When the (110) surface of Pd3Sc2Y [P4/mmm] (9.4 Å film) is calculated with r²SCAN, the surface energy is 1.16 J/m2.
We ran GGA-PBEsol on the (010) surface of Ca3Cu4Si2 [C2/m] (4.0 Å film) and found that its surface energy is 1.10 J/m2.
When the (100) surface of HfNi2Si2 [I4/mmm] (7.4 Å film) is calculated with SevenNet-l3i5 (machine-learned potential), the surface energy is 1.68 J/m2.
When the (010) surface of Fe2C [Pbcm] (9.7 Å film) is calculated with GAM (remark: doubtful: it includes the strain energy of another functional's geometry), the surface energy is 2.68 J/m2.
When the (10-10) surface of AuCrTe2 [R-3m] (6.8 Å film) is calculated with GGA-PBEsol, the surface energy is 0.47 J/m2.
When the (110) surface of ordered W0.5Mo0.5Pt2 [P4/mmm] (7.8 Å film) is calculated with HSE (remark: doubtful: it includes the strain energy of another functional's geometry), the surface energy is 2.65 J/m2.
We ran GGA-PBEsol on the (001) surface of CsBH4 (cesium tetrahydroborate) [F-43m] (3.6 Å film) and found that its surface energy is 0.10 J/m2.
We ran PET-OMat-S (machine-learned potential) on the (100) surface of CoNiPdPt [I-4m2] (5.6 Å film) and found that its surface energy is 1.96 J/m2.
When the (101) surface of Al4Mg5Zn4 [I4/m] (11.3 Å film) is calculated with DFT-LDA (remark: doubtful: it includes the strain energy of another functional's geometry), the surface energy is 0.97 J/m2.
We ran r²SCAN on the (10-10) surface of AlCr2 [P-3m1] (3.5 Å film) and found that its surface energy is 3.01 J/m2.
We ran optB88-vdW on the (010) surface of IrSi (iridium monosilicide) [P21/c] (20.5 Å film) (remark: doubtful: it includes the strain energy of another functional's geometry) and found that its surface energy is 2.12 J/m2.
We ran GGA-PBEsol on the (11-20) surface of C2Cr4PZn [P-6m2] (4.3 Å film) and found that its surface energy is 2.50 J/m2.
When the (11-20) surface of ordered Cs1.5Rb1.5Bi [P3m1] (16.1 Å film) is calculated with N12 (remark: doubtful: it includes the strain energy of another functional's geometry), the surface energy is 0.13 J/m2.
When the (010) surface of ordered W0.5Mo0.5 [Amm2] (6.7 Å film) is calculated with PET-OMat-S (machine-learned potential), the surface energy is 3.04 J/m2.
We ran rMS-RPBEl on the (110) surface of BaAg2SiSe2Te2 [Fmm2] (14.5 Å film) (remark: doubtful: it includes the strain energy of another functional's geometry) and found that its surface energy is 0.05 J/m2.
We ran r²SCAN on the (110) surface of BaO6Br2 [C2/c] (12.3 Å film) and found that its surface energy is 0.30 J/m2.
We ran GGA-PBEsol on the (110) surface of GaGe4Ni2Sc4 [C2/m] (7.6 Å film) and found that its surface energy is 1.84 J/m2.
When the (110) surface of Ag4Ba3La [P4/mmm] (5.6 Å film) is calculated with MACE-MPA-0 (machine-learned potential), the surface energy is 0.38 J/m2.
We ran BEEF-vdW on the (101) surface of Ta5Rh4Pt [P4/mmm] (11.2 Å film) (remark: doubtful: it includes the strain energy of another functional's geometry) and found that its surface energy is 2.63 J/m2.
When the (11-20) surface of AgAlCo2 [P3m1] (4.0 Å film) is calculated with PET-OMat-S (machine-learned potential), the surface energy is 1.43 J/m2.
We ran mBEEF on the (001) surface of CaInMg [P4/nmm] (16.4 Å film) (remark: doubtful: it includes the strain energy of another functional's geometry) and found that its surface energy is 0.49 J/m2.
We ran EAM (force field) on the (010) surface of AlCo2CuPt4 [Cm] (5.4 Å film) and found that its surface energy is 2.42 J/m2.
We ran DFT-LDA on the (010) surface of Li2BrI [Cm] (8.6 Å film) (remark: doubtful: it includes the strain energy of another functional's geometry) and found that its surface energy is 0.25 J/m2.
We ran GGA-PBEsol on the (010) surface of Mg6S5Se [C2/m] (16.6 Å film) and found that its surface energy is 1.06 J/m2.
We ran HSE on the (10-10) surface of MgO3Zn2 [P-3m1] (7.8 Å film) and found that its surface energy is 2.06 J/m2.
When the (010) surface of Nb2O8TiW [Cmmm] (10.3 Å film) is calculated with PET-MAD-S 1.6 (machine-learned potential), the surface energy is 1.22 J/m2.
We ran DFT-LDA on the (100) surface of Ge2Ir2U [P4/nmm] (4.1 Å film) (remark: not the ground state) and found that its surface energy is 1.43 J/m2.
We ran GGA-PBEsol on the (010) surface of Sn5BiSe6 [C2/m] (6.2 Å film) and found that its surface energy is 0.47 J/m2.
We ran optB88-vdW on the (111) surface of L12 CoPt3 (11.1 Å film) (remark: doubtful: it includes the strain energy of another functional's geometry) and found that its surface energy is 1.97 J/m2.
We ran optB88-vdW on the (100) surface of PtSnTe [Pca21] (13.0 Å film) (remark: doubtful: it includes the strain energy of another functional's geometry) and found that its surface energy is 1.02 J/m2.
We ran SCAN+rVV10 on the (100) surface of GeNi3 [I4/mmm] (7.2 Å film) (remark: doubtful: it includes the strain energy of another functional's geometry) and found that its surface energy is 2.37 J/m2.
We ran HSE on the (010) surface of CdMg2O3 [Cc] (15.1 Å film) and found that its surface energy is 1.13 J/m2.